Simulation summary

CoSn4 in Ccce, (010) surface, 11.5 Å film by DFT (r2SCAN) (remark: doubtful: this method may have relaxed the cell to another structure than the given one) -> work function φ 4.48 eV
Bi3InTe6 in Cmc21, neutral H interstitial, 40-atom cell, from the pure elements by hybrid DFT (HSE06) (remark: doubtful: it includes the strain energy of another functional's geometry) -> E_f 0.39 eV
Cu4Pd7Ti in No. 164, (10-10) surface, t_film = 7.4 Å by DFT (r2SCAN) -> mean NN distance 2.539 Å, height difference between the highest and lowest nuclei in the film 5.771 Å, shortest nearest-neighbor distance 2.465 Å
Zr2AuC in Cmcm by DFT-PBEsol -> E_f -0.81 eV/atom
FeSi in No. 221, substitutional Ga impurity at the Si site, sublattice concentration 1/16 by hybrid DFT (HSE06) -> energy of substitution 0.53 eV
F2O6P2Ti in No. 164, ultrathin sheet, 1-layer slab by HSE06+D3 -> energy of cleavage 0.20 J m⁻²
RbMgCrBr6, (11-20) film, about 10 Å thick by DFT (r2SCAN) -> computed bandgap energy 1.39 eV
GeBi2Te4 in R-3m, Re substituting for Bi, 1 in 8 by HISS -> computed largest E_g near the Fermi energy 0.352 eV, computed ε(lowest unoccupied) − ε(highest occupied) 0.352 eV, net spin magnetisation per cell 2 μ_B, maximum atom-resolved spin moment 1.581 μ_B [expt.: undoped GeBi2Te4 (R-3m): band gap = 0.2 eV (0 K)]
Sc2Cu3AgAl6 in P-6m2 by OFR2 (remark: doubtful: it includes the strain energy of another functional's geometry) -> ΔE_mix vs. P6/mmm ScCu2Al3 and P6/mmm ScAg2Al3 8.374 meV atom⁻¹
B2 RuAl in Pm-3m, Re substituting for Al, 1 in 16 by r²SCAN+SOC -> electronic density of states near the Fermi level (within about 0.4 eV) 0.646 states/eV per atom
CoRh in No. 141, (1 0 0) surface, t_film = 7.2 Å by DFT (LDA) -> computed bandgap energy 0.00 eV
AlNbTiW in No. 216, (1 1 0) surface, t_film = 9.0 Å by DFT (r2SCAN) -> electronic density of states near the Fermi level (within about 0.2 eV) 0.650 states/eV per atom
AuLaPdSn2 in No. 2 by hybrid DFT (HSE06) -> electronic density of states near the Fermi level (within about 0.4 eV) 0.357 states/eV per atom
SrS2 in C2/c, neutral S vacancy, 24-atom cell by DFT (r2SCAN) -> average displacement of first-nearest-neighbor atoms away from the defect site -0.367 Å, largest displacement magnitude among host-lattice atoms 0.375 Å
BaCaZnP2 in Cmc21, (100) surface, 4.2 Å film by DFT-PBEsol -> IP 2.56 eV
Al3As5B2 in No. 160, (11-20) surface, t_film = 7.5 Å by mTASK -> IP 5.34 eV
Cu3Ge in No. 139, (1 0 0) surface, t_film = 14.7 Å by r²SCAN+SOC -> work function φ 4.69 eV [expt.: Cu3Ge (ε1, orthorhombic, Pmmn): work function = 4.47 eV (film, epitaxial on c-plane sapphire, average, calibrated against HOPG, KPFM)]
Ni2Si2TiW in No. 11, (0 1 0) surface, t_film = 7.2 Å by HISS (remark: doubtful: it includes the strain energy of another functional's geometry) -> γ_surf 2.94 J m⁻²
Br7CsLuY in No. 38 by DFT-PBEsol -> mean atomic volume 34.4 Å³/atom
MoPt2Si3 in No. 26, substitutional Pd impurity at the Pt site (10-fold site), sublattice concentration 1/8 by hybrid DFT (HSE06) -> electronic density of states near the Fermi level (within about 0.4 eV) 0.159 states/eV per atom
Ca8Mg4Sr in No. 139 by rMS-RPBEl -> electronic density of states near the Fermi level (within about 0.4 eV) 0.957 states/eV per atom
Ga8Mg3Sr3 in No. 12, substitutional Zn impurity at the Ga site (5-fold site), sublattice concentration 1/16 by DFT-PBEsol -> electronic density of states near the Fermi level (within about 0.4 eV) 0.313 states/eV per atom
Hf3Si2 in P4/mbm, (101) surface, 9.6 Å film by GAM (remark: doubtful: it includes the strain energy of another functional's geometry) -> γ_surf 2.98 J m⁻²
Si4Sn in No. 8, neutral Si on the Sn site, Sn-rich limit, 30-atom supercell by hybrid DFT (HSE06) (remark: doubtful: it includes the strain energy of another functional's geometry) -> E_f -0.41 eV